Simulation summary

According to SevenNet-0 (machine-learned potential), ordered Al<sub>1.5</sub>Ga<sub>0.5</sub>S<sub>3</sub> in Cm has a bulk elastic modulus of 28 GPa.
According to PBEsol, CaRhSi in P4/nmm has a bulk elastic modulus of 77 GPa.
At the SevenNet-0+D3(BJ) (machine-learned potential) level, Cs<sub>2</sub>AsF<sub>5</sub> in I4mm shows a bulk elastic modulus of 15 GPa.
At the PET-OMAD-S (machine-learned potential) level, intermetallic Pt<sub>3</sub>AgAu in Cm shows a bulk elastic modulus of 209 GPa.
At the PET-OMAD-S (machine-learned potential) level, In4HgTe3 in P2/c shows a bulk elastic modulus of 41 GPa.
At the PBEsol level, Ba2VS4 in I4/mmm shows a bulk elastic modulus of 66 GPa.
At the r2SCAN level, ordered BeSn<sub>0.5</sub>Si<sub>0.5</sub>Sb<sub>1.5</sub>As<sub>0.5</sub> in P1 shows a bulk elastic modulus of 61 GPa.
According to PBEsol, ordered Sn<sub>0.5</sub>Ge<sub>0.25</sub>Si<sub>0.25</sub>O<sub>2</sub> in P2/m has a bulk elastic modulus of 225 GPa.
According to PBEsol, intermetallic Fe<sub>7</sub>Ni<sub>3</sub> in C2/m has a bulk elastic modulus of 131 GPa.
According to PET-OMAD-S+D3(BJ) (machine-learned potential), AlSiS<sub>3</sub> in P-31m has a bulk elastic modulus of 44 GPa.
According to PBEsol, ZnSiAsP in I2<sub>1</sub>2<sub>1</sub>2<sub>1</sub> has a bulk elastic modulus of 83 GPa.
At the Stillinger-Weber (force field) level, ordered Cd<sub>0.2</sub>Hg<sub>0.8</sub>Se<sub>0.2</sub>S<sub>0.2</sub>Te<sub>0.6</sub> in Pm shows a bulk elastic modulus of 48 GPa.
At the PBEsol level, ordered SrSe<sub>0.25</sub>Te<sub>0.75</sub> in Cmmm shows a bulk elastic modulus of 38 GPa.
At the PBEsol level, CsLi<sub>2</sub>Sb (cesium lithium antimonide) in Pmmn shows a bulk elastic modulus of 17 GPa.
At the PBEsol level, intermetallic Mg<sub>2</sub>AuZn<sub>3</sub> in R-3m shows a bulk elastic modulus of 89 GPa.
At the PBEsol level, W<sub>2</sub>Cr<sub>2</sub>CN<sub>3</sub> in P-6m2 shows a bulk elastic modulus of 377 GPa.